DFT results

Within MS0, a neutral V-on-Nb antisite in NbVO5 [C2] (28-atom cell, from the pure elements) is found to have a formation energy of 2.17 eV. Within r2SCAN, a neutral In-site vacancy in ordered In0.4Ga0.6P [I-4m2, No. 119] (30-atom host supercell, chemical potentials taken from the elemental phases) is found to have a formation energy of 4.35 eV.